crystal & space group & case & theory & remark & result \\
\hline
calcite-type MgCO$_3$ & - & S-for-O substitution & r2SCAN with HSE06 band edges & further charges may be stable & full width at half maximum of the emission band at room temperature for electron capture at charge +1 0.79 eV \\
MoSeS & P-3m1, no. 164 & S vacancy & r2SCAN+rVV10 with HSE06 band edges & - & ε(0/-) − E$_v$ 0.94 eV; E$_c$ − ε(0/-) 0.36 eV \\